ordered Ga0.875Al0.125As [P3m1]
functional: GGA-PBE
remark: doubtful: it includes the strain energy of another functional's geometry
E_f: -0.36 eV/atom

CoPtGeSi [Pmn2_1]
functional: SevenNet-0 (machine-learned potential)
E_f: -0.49 eV/atom

ordered WReS2.5Se1.5 [P3m1]
functional: RPBE
remark: doubtful: it includes the strain energy of another functional's geometry
E_f: -0.34 eV/atom

Cu5CoSn2 [Pmm2]
functional: MACE-MPA-0 (machine-learned potential)
E_f: 0.04 eV/atom

ZrSeTe [R3m]
functional: GGA-PBE
remark: doubtful: it includes the strain energy of another functional's geometry
E_f: -1.00 eV/atom

alpha-cadmium sulfate
functional: GGA-PBE
remark: doubtful: it includes the strain energy of another functional's geometry
E_f: -1.29 eV/atom
experimental value: formation enthalpy = -934.4 kJ/mol

Rb3HI2 [P4/mmm]
functional: DFT-LDA
E_f: -1.17 eV/atom

Nb2TiCrN4 [P2/m]
functional: GGA-PBEsol
remark: doubtful: it includes the strain energy of another functional's geometry
E_f: -1.14 eV/atom

Hg2AsCl [R3m]
functional: r²SCAN+rVV10
remark: doubtful: it includes the strain energy of another functional's geometry
E_f: -0.20 eV/atom

YIn5N6 [P2/m]
functional: GGA-PBE
remark: doubtful: it includes the strain energy of another functional's geometry
E_f: 0.00 eV/atom

ZrReS3Te [P3m1]
functional: SCAN
remark: doubtful: it includes the strain energy of another functional's geometry
E_f: -0.64 eV/atom

Fe2Co3Ni3 [P-4m2]
functional: GGA-PBEsol
remark: doubtful: it includes the strain energy of another functional's geometry
E_f: -0.03 eV/atom